Computed values

Calculations on Co4Pt3Pd2Ni (P4/mmm) with EAM (force field) (remark: without LO-TO splitting) yield a top optical phonon of 252 cm⁻¹.